formula & symmetry & system & functional & remark & result \\
\hline
niobium carbide & - & (001)-oriented slab, ~9 Å thick, outermost Nb replaced by Zr & GGA-PBE & - & near-Fermi-level density of states (DOS, window half-width ≈ 0.2 eV) 0.279 states/eV per atom \\
Mo2SSe3 & C2/m & sheet, 1 layer & r2SCAN+rVV10 & - & calculated bandgap 1.7 eV \\
rhombohedral Ca$_{3}$AsPO$_{8}$ & R3m & - & LDA & - & electron band mass 0.51 m_e \\
rhombohedral TiNbRu$_{4}$Al$_{2}$ & R$\bar{3}$m & neutral Ti on the Nb site, simulation box of 32 atoms & GGA-PBEsol & doubtful & near-Fermi-level density of states (DOS, window half-width ≈ 0.4 eV) 0.539 states/eV per atom \\
trigonal Cd$_{3}$S$_{2}$Se & P3m1 & neutral S vacancy (site 1 of 2), 54-atom supercell, referenced to the pure elements & LDA & doubtful: it includes the strain energy of another functional's geometry & defect formation energy 4.1 eV \\
NbMoSe4 & P-3m1 & Ta substituting for Nb, 25% Ta & PBE+D3(BJ) & - & near-Fermi-level density of states (DOS, window half-width ≈ 0.4 eV) 0.375 states/eV per atom \\
monoclinic Na$_{2}$LiN$_{3}$C$_{3}$O$_{3}$ & Cm & - & PW91 & - & directionally averaged hole effective mass (harmonic mean) 2.564 m_e \\
monoclinic ordered WS$_{1.5}$Se$_{0.5}$ & P2/m & - & LDA & - & calculated minimum vertical band gap 1.337 eV \\
tetragonal TiAu$_{3}$ & I4/mmm & (100) surface plane, film 6.4 angstroms in thickness & GGA-PBE & - & electron work function 4.8 eV \\
face-centered cubic titanium & - & neutral H at an interstitial site, simulation box of 27 atoms & GGA-PBEsol & - & near-Fermi-level density of states (DOS, window half-width ≈ 0.4 eV) 1.571 states/eV per atom \\
hexagonal molybdenum disilicide & - & Zr substitutional on Mo, 1 in every 9 substituted & PET-MAD-S 1.6 (machine-learned potential) & - & energy of substitution 0.4 eV \\
rhombohedral YAgF$_{4}$ & R$\bar{3}$m & neutral Y vacancy, simulation box of 24 atoms & GGA-PBE & - & average outward breathing displacement of the defect's nearest neighbours 0.493 Å; maximum host-atom displacement 0.992 Å \\